DFT results

We ran r2SCAN+U on Sr(VO)2(PO4)2 (Fdd2, #43) and found that its average second-order on-site IFC of Sr atoms is 122 N/m, its average second-order on-site IFC of V atoms is 436 N/m, its average second-order on-site IFC of P atoms is 984 N/m and its average second-order on-site IFC of O atoms is 329 N/m.

We ran r²SCAN on Na2PtO3 (Fddd) and found that its average second-order on-site IFC of Na atoms is 82 N/m, its average second-order on-site IFC of Pt atoms is 608 N/m and its average second-order on-site IFC of O atoms is 212 N/m.

We ran r2SCAN+U on rhombohedral BiFeO3 (R3c, #161) and found that its average second-order on-site IFC of Bi atoms is 173 N/m, its average second-order on-site IFC of Fe atoms is 234 N/m and its average second-order on-site IFC of O atoms is 153 N/m.

We ran r²SCAN on PdAu2F8 (P21/c, #14) and found that its average second-order on-site IFC of Pd atoms is 213 N/m, its average second-order on-site IFC of Au atoms is 542 N/m and its average second-order on-site IFC of F atoms is 146 N/m.

We ran r2SCAN+U+rVV10 on Rb3W2Cl9 (P63/mmc, #194) and found that its average second-order on-site IFC of Rb atoms is 20 N/m, its average second-order on-site IFC of W atoms is 276 N/m and its average second-order on-site IFC of Cl atoms is 82 N/m.

We ran r2SCAN+U on CaCoF6 (R-3, #148) and found that its average second-order on-site IFC of Ca atoms is 124 N/m, its average second-order on-site IFC of Co atoms is 734 N/m and its average second-order on-site IFC of F atoms is 149 N/m.

We ran r2SCAN+rVV10 on cotunnite-type PbBr2 (Pnma) and found that its average second-order on-site IFC of Pb atoms is 45 N/m and its average second-order on-site IFC of Br atoms is 47 N/m.

We ran r²SCAN on Cu2ZnGeSe2S2 (Pmn21, #31) and found that its average second-order on-site IFC of Cu atoms is 66 N/m, its average second-order on-site IFC of Zn atoms is 98 N/m, its average second-order on-site IFC of Ge atoms is 213 N/m, its average second-order on-site IFC of Se atoms is 143 N/m and its average second-order on-site IFC of S atoms is 154 N/m.